Computed values

crystal & space group & system & method & remark & energy relative to the ordered I4mm structure [meV/atom] \\
\hline
Nb$_3$MoAl$_4$ & P$\bar{1}$ & - & HSE & doubtful: it includes the strain energy of another functional's geometry & 1.992 \\
potassium rubidium lithium telluride (KRb₃Li₄Te₄) & P1̄ & - & HISS & doubtful: it includes the strain energy of another functional's geometry & -0.286 \\
PdRh$_3$Ni$_4$As$_2$P$_2$ & P1 & - & HSE12 & doubtful: it includes the strain energy of another functional's geometry & -1.467 \\
VWMoPd & P4mm & P4mm order with 29% unlike pairs & SOGGA & doubtful: it includes the strain energy of another functional's geometry & -16.38 \\
Rb$_2$I$_3$BrF$_2$ & Amm2 & Amm2 order with 0% unlike pairs & optB88-vdW & doubtful: it includes the strain energy of another functional's geometry & 17.68 \\
Nb$_4$Ru$_4$CN$_3$ & P$\bar{1}$ & - & rev-vdW-DF2 & doubtful: it includes the strain energy of another functional's geometry & -6.013 \\
LaSnO$_2$Br & Fmm2 & - & N12 & doubtful: it includes the strain energy of another functional's geometry & 1.170 \\
YScZr$_6$Cu$_4$ & Amm2 & - & HSE & doubtful: it includes the strain energy of another functional's geometry & 1.168 \\
MgCo2AsP & Fmm2 & Fmm2 order & r²SCAN & doubtful: the cells may be in different spin or electronic states, so their differences needn't come from the stated change & -27.80 \\
W$_2$IrRh$_3$Al$_2$ & Cmmm & - & SCAN & doubtful: it includes the strain energy of another functional's geometry & -0.102 \\
Pt$_2$CoPdNi$_4$Si$_4$ & Pmm2 & - & HSE & doubtful: it includes the strain energy of another functional's geometry & -10.95 \\
Hf$_2$Zr$_2$Pt$_3$Au & Pmm2 & - & PET-MAD-S 1.6 (machine-learned potential) & - & -14.96 \\
SrRu2GeAs & Cm & - & vdW-DF3-opt1 & doubtful: it includes the strain energy of another functional's geometry & 4.575 \\
BaSrMgS$_2$I$_2$ & Cmcm & - & HSE & - & 1.606 \\
Ti$_3$VMo$_4$Pd$_4$ & P$\bar{1}$ & - & SevenNet-l3i5 (machine-learned potential) & - & -4.088 \\